Task: estimate the PBEsol result for Ge<sub>3</sub>Si (Pmma, #51) (+3% biaxial strain in the (010) plane, other dimensions held).
Answer: lowest optical phonon frequency at Γ (imaginary shown as negative) 65.79 cm⁻¹

Q: What does spline MEAM (force field) give for W (Pm-3n, #223) (-1.5% biaxial strain in the (001) plane)?
A: The lowest optical phonon frequency at Γ (imaginary shown as negative) is 83.48 cm⁻¹.

Task: estimate the HSE12s result for wolframite-type ScTaO4 (P2/c) (+1.5% biaxial strain in the (010) plane).
Answer: lowest optical phonon frequency at Γ (imaginary shown as negative) 120.1 cm⁻¹

Q: What does HSE06 give for Al<sub>3</sub>Cu<sub>4</sub>Ti (I4/mmm, #139) (remark: doubtful: it relaxed to a cell whose proportions differ from the given one's by over 8%)?
A: The lowest optical phonon frequency at Γ (imaginary shown as negative) is 97.80 cm⁻¹.

Q: What does r2SCAN give for Cl<sub>6</sub>KLiPd (P312, #149) (-0.8% biaxial strain in the (11-20) plane)?
A: The lowest optical phonon frequency at Γ (imaginary shown as negative) is 45.43 cm⁻¹, the orientationally averaged electronic relative permittivity ε<sub>r</sub>,∞ is 3.338 and the mean long-wavelength refractive index is 1.827.

Q: What does r2SCAN+D3(BJ) give for AlCCl<sub>4</sub>CuO (P-1, #2) (+0.5% uniaxial strain along [100])?
A: The lowest optical phonon frequency at Γ (imaginary shown as negative) is 31.45 cm⁻¹.

Task: estimate the vdW-DF3-opt1 result for BiClS (P3m1, #156).
Answer: lowest optical phonon frequency at Γ (imaginary shown as negative) 104.8 cm⁻¹

Task: estimate the PBEsol result for CsLiSe (P4/nmm).
Answer: lowest optical phonon frequency at Γ (imaginary shown as negative) 55.86 cm⁻¹, orientationally averaged electronic relative permittivity ε<sub>r</sub>,∞ 4.602, average linear thermal expansion coefficient at 300 K 29.88 ppm/K, α<sub>⊥c</sub>(300 K) 31.85 ppm/K, c-axis coefficient of thermal expansion (CTE) at 300 K 25.92 ppm/K and Grüneisen constant γ at 300 K 1.320

Task: estimate the PET-OMat-S (machine-learned potential) result for IrSnTe (P2<sub>1</sub>/c, #14) (-3% biaxial strain in the (001) plane).
Answer: lowest optical phonon frequency at Γ (imaginary shown as negative) 65.06 cm⁻¹

Q: What does LDA give for S (C2/m, #12)?
A: The lowest optical phonon frequency at Γ (imaginary shown as negative) is 34.53 cm⁻¹.

Task: estimate the PBEsol result for H<sub>6</sub>OsTh (R-3m, #166) (+3% biaxial strain in the (10-10) plane).
Answer: lowest optical phonon frequency at Γ (imaginary shown as negative) 58.03 cm⁻¹, orientationally averaged electronic relative permittivity ε<sub>r</sub>,∞ 9.539 and mean long-wavelength refractive index 3.088

Q: What does PET-OMat-S (machine-learned potential) give for N<sub>6</sub>TiWZr<sub>4</sub> (P4mm, #99)?
A: The lowest optical phonon frequency at Γ (imaginary shown as negative) is -39.52 cm⁻¹.